Relaxed structures from a DFT study of interstitial He at the Si core of the basal 90° Shockley partial in SiC (P63mc)

They can include metastable forms and reference structures, such as a clean host or a free molecule. Learned potentials proposed many of the starting structures, and made any amorphous part.

The defect in the dipole's cell (C448HeSi448), relaxed in r2SCAN:
897
Lattice="19.5304 -20.1947 -1.4829 17.7455 20.1947 1.5496 0 0 12.3107" pbc="T T T"
C 7.012 -2.978 -0.084
Si 5.334 -2.253 -0.104
C 19.102 -17.97 -0.035
Si 20.9 -17.346 -0.036
C 20.983 -15.452 -0.011
C 15.688 -15.426 -0.014
Si 17.461 -14.802 -0.009
Si 22.775 -14.828 -0.005
C 17.499 -12.908 0.013
C 22.814 -12.922 0.022
Si 15.736 -12.276 0.014
Si 21.041 -12.287 0.02
Si 26.388 -12.316 0.045
C 10.429 -10.413 0.024
C 15.736 -10.396 0.033
C 21.052 -10.391 0.04
Si 13.963 -9.778 0.033
Si 19.272 -9.76 0.041
Si 24.619 -9.749 0.049
C 8.648 -7.949 0.005
C 29.976 -7.831 0.05
Si 10.421 -7.355 0.038
C 31.816 -5.321 0.026
Si 6.935 -4.851 -0.033
Si 28.182 -4.58 0.036
C 33.739 -2.813 -0.009
C 28.17 -2.605 0
Si 31.97 -2.153 -0.023
C 26.399 -10.398 0.051
C 13.941 -7.899 0.051
C 19.25 -7.864 0.06
C 24.616 -7.832 0.064
Si 15.696 -7.258 0.061
Si 21.022 -7.231 0.066
Si 26.4 -7.18 0.066
C 10.413 -5.506 0.062
C 15.645 -5.375 0.085
C 20.967 -5.339 0.087
C 26.384 -5.258 0.079
Si 12.139 -4.818 0.085
Si 17.392 -4.727 0.091
Si 22.736 -4.693 0.094
C 12.084 -2.933 0.133
C 17.277 -2.835 0.115
C 22.616 -2.799 0.121
Si 15.481 -2.219 0.125
Si 20.789 -2.186 0.117
Si 26.225 -2.074 0.126
C 20.571 -0.303 0.136
Si 18.766 0.323 0.128
Si 10.321 -2.407 0.156
C 15.254 -0.334 0.152
Si 13.427 0.278 0.198
Si 24.043 0.372 0.193
C 25.839 -0.218 0.299
C 9.897 -0.573 0.452
C 8.31 -0.558 1.1
C 29.616 -0.2 1.307
C 4.438 -2.875 1.447
Si 7.891 -2.391 1.441
Si 2.714 -2.213 1.45
C 2.931 -0.318 1.41
Si 4.759 0.293 1.364
Si 31.407 0.383 1.427
C 4.938 2.183 1.429
Si 6.777 2.767 1.438
Si 18.243 -17.334 1.506
C 23.656 -15.472 1.53
C 18.327 -15.442 1.526
Si 14.832 -14.777 1.528
Si 20.109 -14.813 1.531
C 14.856 -12.894 1.55
Si 7.767 -7.348 1.538
C 7.78 -5.493 1.521
C 31.005 -2.764 1.528
Si 34.673 -2.187 1.523
Si 29.212 -2.062 1.5
C 34.879 -0.292 1.489
Si 36.683 0.332 1.5
C 31.583 2.273 1.501
Si 33.358 2.88 1.512
Si 28.164 3.021 1.529
C 6.819 4.676 1.494
C 28.178 4.87 1.543
Si 29.947 5.451 1.54
Si 10.431 10.435 1.543
C 15.802 12.308 1.529
C 21.1 12.285 1.534
Si 17.586 12.931 1.527
Si 22.872 12.889 1.535
Si 12.244 12.971 1.527
C 17.646 14.824 1.505
C 22.909 14.765 1.511
Si 14.102 15.483 1.502
Si 19.436 15.452 1.5
C 19.556 17.349 1.468
Si 17.813 17.995 1.469
C 20.15 -12.914 1.555
C 25.488 -12.946 1.577
Si 13.092 -12.27 1.551
Si 18.382 -12.283 1.555
Si 23.712 -12.296 1.567
C 13.088 -10.404 1.568
C 18.388 -10.394 1.575
C 23.725 -10.39 1.583
Si 11.313 -9.804 1.566
Si 16.613 -9.764 1.576
Si 21.942 -9.755 1.583
Si 27.291 -9.749 1.594
C 11.302 -7.943 1.577
C 16.588 -7.875 1.596
C 21.928 -7.851 1.602
C 27.297 -7.822 1.6
Si 13.054 -7.297 1.592
Si 18.352 -7.243 1.602
Si 23.707 -7.211 1.606
Si 29.083 -7.177 1.587
C 13.019 -5.423 1.619
C 18.295 -5.355 1.625
C 23.664 -5.311 1.626
C 29.098 -5.248 1.572
Si 9.543 -4.916 1.602
Si 14.752 -4.752 1.629
Si 20.054 -4.713 1.631
Si 25.445 -4.651 1.627
Si 30.928 -4.666 1.562
C 10.51 2.085 1.648
C 15.937 2.202 1.65
C 21.245 2.232 1.644
C 26.427 2.397 1.639
Si 12.303 2.768 1.647
Si 17.699 2.837 1.64
Si 22.981 2.882 1.643
C 12.237 4.671 1.604
C 17.614 4.726 1.611
C 22.918 4.766 1.609
Si 8.626 5.286 1.561
Si 14.02 5.33 1.603
Si 19.378 5.366 1.607
Si 24.66 5.439 1.593
C 8.636 7.218 1.555
C 13.992 7.238 1.579
C 19.339 7.259 1.583
C 24.641 7.307 1.576
C 29.954 7.321 1.56
Si 12.204 7.862 1.569
Si 17.558 7.879 1.578
Si 22.867 7.898 1.579
Si 28.18 7.924 1.563
C 12.207 9.775 1.55
C 17.551 9.771 1.557
C 22.856 9.769 1.562
Si 15.777 10.406 1.551
Si 21.088 10.398 1.556
Si 26.398 10.383 1.566
C 9.558 -3.086 1.666
C 14.652 -2.859 1.661
C 19.933 -2.82 1.655
C 25.338 -2.749 1.653
Si 12.868 -2.26 1.681
Si 18.125 -2.201 1.655
Si 23.476 -2.154 1.663
C 17.918 -0.316 1.669
C 23.208 -0.276 1.714
Si 16.105 0.309 1.682
Si 21.412 0.34 1.678
C 12.577 -0.377 1.764
Si 10.705 0.185 1.891
Si 26.613 0.551 1.884
Si 7.492 0.207 2.747
Si 28.826 0.541 2.814
C 5.62 -0.36 2.874
C 19.102 -17.97 3.042
Si 20.9 -17.346 3.042
Si 6.935 -4.851 3.045
C 7.012 -2.978 2.993
Si 5.334 -2.253 2.974
C 32.233 -0.266 2.981
Si 2.073 0.321 2.958
Si 34.033 0.348 3.023
C 7.685 2.105 2.967
C 2.24 2.213 2.981
C 34.204 2.238 3.048
C 29.003 2.391 3.049
Si 4.055 2.826 2.976
Si 30.764 2.941 3.048
Si 5.929 5.332 3.034
C 14.979 14.839 3.044
C 20.29 14.808 3.044
Si 22.071 15.423 3.04
Si 16.781 15.464 3.039
C 16.898 17.362 3.013
C 20.983 -15.452 3.066
C 15.688 -15.425 3.063
Si 17.462 -14.802 3.069
Si 22.775 -14.828 3.073
C 17.499 -12.908 3.09
C 22.814 -12.922 3.1
Si 15.736 -12.275 3.092
Si 21.041 -12.287 3.098
Si 26.388 -12.316 3.123
C 10.429 -10.412 3.102
C 15.736 -10.396 3.111
C 21.052 -10.391 3.117
C 26.399 -10.398 3.129
Si 13.963 -9.778 3.111
Si 19.272 -9.76 3.118
Si 24.619 -9.749 3.127
C 8.648 -7.949 3.083
C 13.941 -7.899 3.129
C 19.251 -7.863 3.138
C 24.616 -7.832 3.142
C 29.975 -7.83 3.128
Si 10.421 -7.355 3.115
Si 15.697 -7.258 3.138
Si 21.023 -7.231 3.144
Si 26.4 -7.18 3.143
C 10.413 -5.506 3.139
C 31.818 -5.325 3.102
Si 28.187 -4.586 3.106
C 33.743 -2.815 3.068
C 28.187 -2.633 3.066
Si 31.978 -2.155 3.05
Si 9.544 2.692 3.139
C 9.527 4.625 3.118
C 14.935 4.709 3.149
C 25.541 4.845 3.133
C 30.81 4.816 3.074
Si 11.32 5.295 3.133
Si 16.709 5.353 3.145
Si 22.029 5.385 3.145
Si 27.299 5.473 3.09
C 11.31 7.218 3.11
C 16.671 7.251 3.12
C 21.995 7.27 3.122
C 27.294 7.332 3.1
Si 9.53 7.863 3.094
Si 14.885 7.871 3.114
Si 20.219 7.885 3.119
Si 25.519 7.917 3.112
C 9.537 9.786 3.083
C 14.883 9.77 3.093
C 20.207 9.769 3.098
C 25.511 9.777 3.106
Si 13.106 10.413 3.086
Si 18.438 10.404 3.092
Si 23.737 10.389 3.098
C 13.129 12.325 3.068
C 18.458 12.299 3.07
C 23.74 12.261 3.079
Si 14.922 12.942 3.065
Si 20.235 12.919 3.068
C 15.645 -5.375 3.163
C 20.969 -5.338 3.165
C 26.386 -5.258 3.155
Si 12.139 -4.818 3.162
Si 17.392 -4.727 3.168
Si 22.738 -4.693 3.172
C 12.084 -2.933 3.21
C 17.277 -2.835 3.193
C 22.62 -2.798 3.202
Si 10.321 -2.407 3.234
Si 15.481 -2.219 3.203
Si 20.792 -2.186 3.197
Si 26.198 -2.081 3.179
C 15.254 -0.334 3.23
C 20.573 -0.302 3.215
Si 18.767 0.323 3.206
C 13.245 2.17 3.199
C 18.603 2.216 3.183
C 23.858 2.269 3.187
Si 15.019 2.818 3.184
Si 20.354 2.853 3.179
Si 25.558 2.988 3.169
C 20.274 4.739 3.151
Si 13.427 0.278 3.276
Si 24.033 0.378 3.264
C 25.815 -0.195 3.374
C 9.897 -0.573 3.529
C 8.31 -0.558 4.178
C 29.612 -0.213 4.394
Si 4.759 0.293 4.442
C 4.438 -2.875 4.525
Si 7.891 -2.391 4.519
Si 2.714 -2.213 4.527
C 2.931 -0.318 4.488
Si 31.403 0.381 4.509
C 4.938 2.184 4.506
Si 6.777 2.767 4.515
C 19.556 17.349 4.546
Si 17.813 17.995 4.547
C 18.007 19.891 4.52
Si 18.244 -17.334 4.584
C 23.656 -15.472 4.608
C 18.328 -15.442 4.604
Si 14.834 -14.774 4.606
Si 20.109 -14.813 4.609
C 14.858 -12.892 4.627
C 20.151 -12.913 4.632
Si 13.092 -12.269 4.629
Si 18.383 -12.283 4.633
Si 23.712 -12.296 4.644
C 13.088 -10.404 4.646
Si 11.313 -9.804 4.644
Si 7.767 -7.348 4.615
C 7.78 -5.493 4.598
Si 30.935 -4.676 4.641
C 31.031 -2.778 4.607
Si 34.673 -2.187 4.602
Si 29.262 -2.098 4.577
C 34.88 -0.293 4.566
Si 36.683 0.333 4.577
C 31.584 2.272 4.578
Si 33.358 2.88 4.59
Si 28.164 3.034 4.606
C 6.82 4.676 4.571
C 28.178 4.879 4.619
Si 8.626 5.286 4.638
Si 29.949 5.456 4.617
C 8.636 7.218 4.633
C 29.954 7.324 4.637
Si 12.204 7.862 4.647
Si 28.18 7.925 4.64
C 12.207 9.775 4.628
C 17.551 9.771 4.634
C 22.856 9.769 4.64
Si 10.43 10.435 4.621
Si 15.777 10.406 4.628
Si 21.088 10.399 4.633
Si 26.397 10.383 4.643
C 15.801 12.308 4.607
C 21.1 12.285 4.611
Si 17.585 12.931 4.604
Si 22.872 12.889 4.612
Si 12.245 12.968 4.604
C 17.646 14.824 4.582
C 22.909 14.765 4.588
Si 14.103 15.482 4.579
Si 19.436 15.452 4.577
C 25.488 -12.946 4.654
C 18.388 -10.394 4.653
C 23.725 -10.39 4.661
Si 16.613 -9.764 4.654
Si 21.942 -9.755 4.661
Si 27.292 -9.749 4.672
C 11.302 -7.943 4.655
C 16.588 -7.875 4.674
C 21.929 -7.851 4.679
C 27.297 -7.821 4.678
Si 13.054 -7.297 4.67
Si 18.352 -7.242 4.68
Si 23.708 -7.21 4.684
Si 29.083 -7.176 4.666
C 13.019 -5.423 4.697
C 18.295 -5.355 4.703
C 23.668 -5.31 4.704
C 29.099 -5.245 4.653
Si 9.543 -4.916 4.679
Si 14.752 -4.752 4.707
Si 20.054 -4.713 4.709
Si 25.45 -4.646 4.707
C 9.558 -3.086 4.744
C 14.652 -2.859 4.739
C 19.934 -2.82 4.732
C 25.357 -2.743 4.742
Si 18.125 -2.201 4.733
Si 23.487 -2.153 4.745
He 27.439 -1.158 4.657
C 17.919 -0.316 4.747
C 10.51 2.085 4.726
C 15.937 2.202 4.728
C 21.246 2.231 4.724
C 26.412 2.44 4.718
Si 12.303 2.768 4.725
Si 17.7 2.837 4.718
Si 22.983 2.881 4.723
C 12.237 4.671 4.682
C 17.614 4.726 4.689
C 22.919 4.765 4.689
Si 14.02 5.33 4.681
Si 19.378 5.366 4.685
Si 24.66 5.439 4.674
C 13.992 7.238 4.656
C 19.339 7.259 4.661
C 24.642 7.307 4.656
Si 17.558 7.88 4.656
Si 22.868 7.898 4.657
Si 12.868 -2.26 4.759
C 12.577 -0.378 4.841
C 23.214 -0.275 4.796
Si 16.105 0.309 4.76
Si 21.415 0.34 4.759
Si 10.705 0.185 4.969
Si 26.587 0.623 4.959
Si 7.492 0.207 5.825
Si 28.828 0.577 5.89
C 5.62 -0.359 5.952
Si 2.073 0.321 6.035
C 7.685 2.105 6.045
C 19.103 -17.97 6.12
Si 20.901 -17.346 6.119
C 20.983 -15.452 6.144
C 15.689 -15.424 6.141
Si 17.462 -14.802 6.147
Si 6.935 -4.851 6.122
C 7.012 -2.978 6.071
C 33.744 -2.815 6.149
Si 5.334 -2.253 6.051
Si 31.979 -2.154 6.138
C 32.238 -0.266 6.058
Si 34.036 0.347 6.1
C 2.24 2.213 6.058
C 34.205 2.238 6.126
C 29.013 2.415 6.123
Si 4.055 2.826 6.053
Si 30.771 2.951 6.124
Si 5.929 5.332 6.111
C 13.128 12.325 6.147
C 18.458 12.299 6.147
Si 14.921 12.942 6.143
Si 20.235 12.919 6.146
C 14.978 14.839 6.122
C 20.29 14.808 6.122
Si 22.071 15.423 6.118
Si 16.781 15.464 6.118
C 16.898 17.362 6.091
Si 22.776 -14.827 6.151
C 17.499 -12.908 6.168
C 22.814 -12.922 6.177
Si 15.737 -12.275 6.17
Si 21.041 -12.287 6.176
Si 26.389 -12.316 6.201
C 10.429 -10.413 6.18
C 15.736 -10.396 6.189
C 21.052 -10.391 6.195
C 26.399 -10.398 6.207
Si 13.963 -9.778 6.189
Si 19.272 -9.76 6.196
Si 24.619 -9.749 6.204
C 8.648 -7.949 6.161
C 13.941 -7.899 6.207
C 19.251 -7.863 6.216
C 24.616 -7.832 6.22
C 29.975 -7.83 6.207
Si 10.421 -7.355 6.193
Si 15.697 -7.258 6.216
Si 21.023 -7.231 6.221
Si 26.401 -7.18 6.221
C 10.413 -5.506 6.217
C 15.645 -5.375 6.241
C 20.969 -5.338 6.243
C 26.387 -5.259 6.236
C 31.818 -5.324 6.185
Si 12.139 -4.818 6.24
Si 17.392 -4.727 6.246
Si 22.739 -4.693 6.249
Si 28.19 -4.589 6.199
C 28.195 -2.642 6.173
Si 9.544 2.692 6.216
C 9.527 4.625 6.196
C 14.935 4.709 6.226
C 20.275 4.739 6.229
C 25.541 4.848 6.219
C 30.814 4.823 6.15
Si 11.32 5.295 6.211
Si 16.709 5.353 6.222
Si 22.029 5.385 6.224
Si 27.299 5.474 6.171
C 11.31 7.219 6.188
C 16.671 7.251 6.198
C 21.995 7.27 6.2
C 27.294 7.333 6.178
Si 9.53 7.864 6.172
Si 14.885 7.871 6.192
Si 20.219 7.885 6.196
Si 25.519 7.917 6.191
C 9.537 9.786 6.16
C 14.883 9.771 6.171
C 20.207 9.769 6.176
C 25.511 9.777 6.184
Si 13.106 10.414 6.164
Si 18.438 10.404 6.17
Si 23.737 10.389 6.176
C 23.739 12.261 6.157
C 12.084 -2.933 6.288
C 17.277 -2.835 6.27
C 22.621 -2.798 6.279
Si 10.321 -2.407 6.311
Si 15.481 -2.219 6.28
Si 20.792 -2.186 6.274
Si 26.219 -2.092 6.306
C 15.254 -0.334 6.308
C 20.574 -0.303 6.294
Si 18.768 0.323 6.284
Si 24.047 0.369 6.349
C 13.245 2.17 6.277
C 18.604 2.216 6.261
C 23.864 2.264 6.269
Si 15.019 2.818 6.261
Si 20.355 2.853 6.257
Si 25.559 2.992 6.261
C 25.849 -0.221 6.447
Si 13.427 0.278 6.353
C 9.897 -0.573 6.607
C 8.31 -0.558 7.256
C 29.617 -0.192 7.46
Si 4.759 0.293 7.519
C 4.438 -2.875 7.602
Si 7.891 -2.391 7.597
Si 2.714 -2.213 7.605
C 2.931 -0.318 7.566
C 34.881 -0.292 7.644
Si 31.409 0.385 7.581
C 4.938 2.184 7.584
Si 6.777 2.767 7.593
C 6.82 4.676 7.649
C 19.556 17.349 7.624
Si 17.813 17.995 7.625
C 18.007 19.891 7.598
Si 18.244 -17.333 7.661
C 23.656 -15.472 7.686
C 18.328 -15.442 7.682
Si 14.833 -14.776 7.683
Si 20.11 -14.813 7.687
C 14.857 -12.893 7.705
C 20.151 -12.913 7.71
C 25.488 -12.946 7.732
Si 13.092 -12.27 7.707
Si 18.383 -12.283 7.711
Si 23.712 -12.296 7.722
C 13.088 -10.404 7.724
C 18.388 -10.394 7.731
C 23.725 -10.39 7.739
Si 11.313 -9.805 7.722
Si 16.613 -9.764 7.732
Si 21.942 -9.755 7.738
Si 27.292 -9.749 7.749
C 11.302 -7.943 7.732
Si 7.767 -7.348 7.693
Si 13.054 -7.297 7.748
Si 29.083 -7.177 7.747
C 7.78 -5.493 7.676
C 29.099 -5.249 7.737
Si 30.928 -4.665 7.72
C 31.007 -2.762 7.688
Si 34.674 -2.186 7.682
Si 29.215 -2.057 7.658
Si 36.684 0.333 7.655
C 31.586 2.276 7.654
Si 33.36 2.881 7.667
Si 28.166 3.028 7.684
C 28.178 4.875 7.698
Si 8.626 5.286 7.716
Si 29.949 5.454 7.695
C 8.636 7.218 7.71
C 13.992 7.238 7.734
C 19.339 7.259 7.739
C 24.641 7.308 7.735
C 29.954 7.323 7.715
Si 12.204 7.862 7.725
Si 17.558 7.88 7.734
Si 22.867 7.898 7.735
Si 28.18 7.925 7.719
C 12.207 9.775 7.706
C 17.551 9.771 7.712
C 22.856 9.77 7.718
Si 10.43 10.435 7.699
Si 15.777 10.406 7.706
Si 21.088 10.399 7.711
Si 26.397 10.383 7.721
C 15.801 12.308 7.685
C 21.1 12.285 7.689
Si 17.585 12.931 7.682
Si 22.872 12.889 7.69
Si 12.244 12.969 7.685
C 17.646 14.824 7.66
C 22.909 14.765 7.666
Si 14.103 15.482 7.659
Si 19.436 15.452 7.655
C 16.588 -7.875 7.752
C 21.928 -7.851 7.757
C 27.297 -7.822 7.757
Si 18.352 -7.243 7.758
Si 23.707 -7.211 7.762
C 13.019 -5.423 7.775
C 18.295 -5.355 7.78
C 23.665 -5.311 7.782
Si 9.543 -4.916 7.757
Si 14.752 -4.752 7.784
Si 20.054 -4.713 7.786
Si 25.446 -4.651 7.787
C 9.558 -3.086 7.822
C 14.651 -2.859 7.817
C 19.934 -2.82 7.81
C 25.346 -2.75 7.831
Si 12.868 -2.26 7.837
Si 18.125 -2.201 7.81
Si 23.483 -2.156 7.824
C 17.919 -0.316 7.825
Si 16.105 0.309 7.838
Si 21.417 0.34 7.836
C 10.51 2.085 7.803
C 15.937 2.202 7.805
C 21.247 2.231 7.801
C 26.429 2.395 7.792
Si 12.303 2.768 7.802
Si 17.7 2.837 7.795
Si 22.984 2.879 7.801
C 12.237 4.671 7.759
C 17.614 4.726 7.766
C 22.919 4.764 7.767
Si 14.02 5.331 7.759
Si 19.378 5.366 7.763
Si 24.66 5.44 7.756
C 12.577 -0.378 7.919
C 23.219 -0.278 7.874
Si 10.705 0.185 8.047
Si 26.623 0.547 8.036
Si 7.492 0.207 8.903
C 5.62 -0.359 9.03
Si 28.831 0.549 8.965
C 7.012 -2.978 9.148
Si 5.334 -2.253 9.129
C 32.237 -0.264 9.134
Si 2.073 0.321 9.113
C 7.685 2.105 9.122
C 2.24 2.213 9.136
Si 4.055 2.826 9.131
C 19.102 -17.97 9.198
Si 20.9 -17.346 9.197
C 20.983 -15.452 9.222
C 15.688 -15.425 9.219
Si 17.462 -14.802 9.224
Si 22.775 -14.828 9.229
C 17.499 -12.908 9.246
Si 15.736 -12.276 9.247
C 8.648 -7.949 9.238
Si 6.935 -4.851 9.2
C 33.74 -2.813 9.226
C 28.171 -2.604 9.236
Si 31.972 -2.152 9.212
Si 34.035 0.348 9.178
C 34.205 2.239 9.204
C 29.007 2.397 9.2
Si 30.767 2.944 9.201
C 30.812 4.818 9.228
Si 5.929 5.332 9.189
Si 27.299 5.47 9.248
Si 9.53 7.863 9.25
C 9.537 9.786 9.238
C 14.883 9.771 9.248
Si 13.106 10.414 9.242
Si 18.438 10.404 9.247
C 13.129 12.325 9.226
C 18.458 12.299 9.225
C 23.74 12.261 9.234
Si 14.922 12.942 9.221
Si 20.235 12.919 9.223
C 14.979 14.839 9.201
C 20.29 14.808 9.199
Si 22.071 15.423 9.196
Si 16.781 15.464 9.196
C 16.899 17.362 9.17
C 22.814 -12.922 9.255
Si 21.041 -12.287 9.253
Si 26.388 -12.316 9.279
C 10.429 -10.414 9.257
C 15.736 -10.396 9.266
C 21.052 -10.391 9.273
C 26.399 -10.398 9.285
Si 13.963 -9.778 9.266
Si 19.272 -9.76 9.274
Si 24.619 -9.749 9.282
C 13.941 -7.9 9.285
C 19.25 -7.864 9.293
C 24.616 -7.832 9.297
C 29.976 -7.831 9.286
Si 10.421 -7.355 9.271
Si 15.696 -7.258 9.294
Si 21.022 -7.231 9.299
Si 26.401 -7.18 9.299
C 10.413 -5.506 9.295
C 15.645 -5.375 9.318
C 20.968 -5.339 9.32
C 26.385 -5.259 9.314
C 31.816 -5.32 9.261
Si 12.139 -4.818 9.318
Si 17.392 -4.727 9.323
Si 22.737 -4.693 9.328
Si 28.183 -4.58 9.269
C 17.276 -2.835 9.348
C 18.604 2.216 9.338
C 23.866 2.262 9.345
Si 9.544 2.692 9.294
Si 15.018 2.818 9.339
Si 20.355 2.852 9.335
Si 25.568 2.974 9.331
C 9.527 4.625 9.274
C 14.935 4.709 9.304
C 20.274 4.739 9.306
C 25.544 4.836 9.292
Si 11.32 5.295 9.288
Si 16.709 5.353 9.3
Si 22.028 5.384 9.301
C 11.31 7.218 9.266
C 16.671 7.251 9.276
C 21.995 7.27 9.277
C 27.294 7.33 9.256
Si 14.885 7.871 9.27
Si 20.219 7.885 9.274
Si 25.519 7.917 9.269
C 20.207 9.768 9.253
C 25.511 9.777 9.262
Si 23.738 10.389 9.254
C 12.084 -2.933 9.366
C 22.618 -2.799 9.358
Si 10.321 -2.407 9.389
Si 15.481 -2.219 9.358
Si 20.791 -2.186 9.352
Si 26.227 -2.075 9.367
C 15.254 -0.334 9.385
C 20.575 -0.303 9.37
Si 13.427 0.278 9.431
Si 18.768 0.323 9.362
Si 24.046 0.371 9.427
C 13.245 2.17 9.354
C 25.84 -0.219 9.531
C 9.897 -0.573 9.685
C 8.31 -0.558 10.333
C 29.62 -0.195 10.539
C 2.931 -0.318 10.643
Si 4.759 0.293 10.597
Si 18.243 -17.334 10.739
C 4.438 -2.875 10.68
Si 7.891 -2.391 10.674
Si 2.715 -2.213 10.683
Si 29.209 -2.053 10.734
C 34.88 -0.292 10.722
Si 36.683 0.333 10.733
Si 31.41 0.385 10.659
C 4.938 2.184 10.662
C 31.585 2.274 10.733
Si 6.777 2.767 10.67
Si 33.359 2.881 10.745
C 6.819 4.676 10.726
C 17.646 14.824 10.738
C 22.909 14.765 10.744
Si 14.102 15.483 10.736
Si 19.436 15.452 10.733
C 19.556 17.349 10.702
Si 17.813 17.995 10.703
C 18.007 19.891 10.676
C 23.656 -15.472 10.763
C 18.327 -15.442 10.76
Si 14.832 -14.777 10.761
Si 20.109 -14.813 10.764
C 14.856 -12.894 10.783
C 20.15 -12.914 10.787
C 25.488 -12.946 10.81
Si 13.091 -12.271 10.784
Si 18.382 -12.283 10.789
Si 23.712 -12.296 10.8
C 13.088 -10.405 10.801
C 18.388 -10.394 10.808
C 23.725 -10.39 10.816
Si 11.314 -9.805 10.799
Si 16.613 -9.765 10.809
Si 21.942 -9.755 10.816
Si 27.292 -9.749 10.827
C 11.302 -7.943 10.81
C 16.588 -7.875 10.829
C 21.928 -7.851 10.835
C 27.297 -7.821 10.834
Si 7.767 -7.348 10.771
Si 13.054 -7.297 10.825
Si 18.352 -7.243 10.835
Si 23.707 -7.21 10.84
Si 29.082 -7.175 10.822
C 7.78 -5.493 10.754
C 29.095 -5.24 10.81
Si 9.543 -4.916 10.835
Si 30.927 -4.663 10.796
C 31.001 -2.761 10.763
Si 34.672 -2.186 10.758
Si 28.165 3.022 10.76
C 12.236 4.671 10.837
C 17.613 4.726 10.844
C 22.92 4.763 10.843
C 28.178 4.87 10.775
Si 8.626 5.286 10.794
Si 14.02 5.33 10.836
Si 19.378 5.366 10.84
Si 24.662 5.435 10.829
Si 29.948 5.452 10.773
C 8.636 7.218 10.788
C 13.992 7.238 10.812
C 19.339 7.259 10.816
C 24.642 7.304 10.811
C 29.954 7.321 10.792
Si 12.204 7.862 10.803
Si 17.558 7.88 10.811
Si 22.868 7.897 10.812
Si 28.18 7.923 10.796
C 12.207 9.775 10.784
C 17.551 9.771 10.79
C 22.856 9.769 10.795
Si 10.431 10.434 10.777
Si 15.777 10.406 10.784
Si 21.089 10.398 10.789
Si 26.398 10.383 10.799
C 15.802 12.308 10.763
C 21.1 12.285 10.767
Si 17.586 12.931 10.76
Si 22.872 12.889 10.768
Si 12.244 12.971 10.762
C 13.019 -5.423 10.852
C 18.295 -5.355 10.858
C 23.665 -5.31 10.86
Si 14.752 -4.752 10.862
Si 20.053 -4.714 10.864
Si 25.446 -4.646 10.863
C 9.558 -3.086 10.899
C 14.652 -2.859 10.894
C 19.932 -2.821 10.887
C 25.35 -2.746 10.899
Si 12.868 -2.26 10.914
Si 18.124 -2.201 10.888
Si 23.485 -2.156 10.9
C 17.918 -0.316 10.901
Si 16.105 0.309 10.915
Si 21.416 0.339 10.914
C 10.51 2.085 10.881
C 15.937 2.202 10.883
C 21.247 2.231 10.878
C 26.429 2.392 10.871
Si 12.303 2.768 10.88
Si 17.699 2.837 10.873
Si 22.985 2.879 10.878
C 12.577 -0.378 10.997
C 23.216 -0.277 10.951
Si 10.705 0.185 11.124
Si 26.622 0.546 11.114
Si 7.492 0.207 11.98
Si 28.831 0.546 12.042
C 5.62 -0.36 12.107
C 32.236 -0.264 12.213
Si 2.073 0.321 12.191
C 7.685 2.105 12.2
C 2.24 2.213 12.214
Si 4.055 2.826 12.209
C 16.898 17.363 12.247
Si 34.035 0.348 12.256
C 34.204 2.238 12.282
C 29.006 2.394 12.278
Si 30.765 2.942 12.279
C 30.811 4.816 12.306
Si 5.929 5.332 12.267
Si 27.3 5.468 12.325
C 11.31 7.218 12.343
C 27.294 7.329 12.334
Si 9.53 7.863 12.328
Si 14.885 7.871 12.347
Si 25.519 7.916 12.345
C 9.537 9.785 12.316
C 14.883 9.771 12.326
C 20.207 9.768 12.331
C 25.511 9.776 12.339
Si 13.106 10.414 12.32
Si 18.438 10.404 12.325
Si 23.738 10.388 12.331
C 13.129 12.325 12.302
C 18.459 12.299 12.303
C 23.74 12.261 12.312
Si 14.922 12.943 12.298
Si 20.235 12.919 12.301
C 14.979 14.839 12.278
C 20.29 14.808 12.277
Si 22.071 15.423 12.273
Si 16.781 15.465 12.273
C 13.245 2.17 12.432
C 18.603 2.216 12.415
C 23.864 2.263 12.423
Si 9.544 2.692 12.372
Si 15.018 2.818 12.417
Si 20.354 2.853 12.412
Si 25.567 2.974 12.407
C 9.527 4.625 12.351
C 14.935 4.709 12.382
C 20.274 4.739 12.383
C 25.543 4.836 12.369
Si 11.32 5.295 12.366
Si 16.709 5.353 12.378
Si 22.028 5.385 12.377
C 16.671 7.251 12.354
C 21.995 7.27 12.354
Si 20.219 7.885 12.351
C 18.007 19.891 13.754
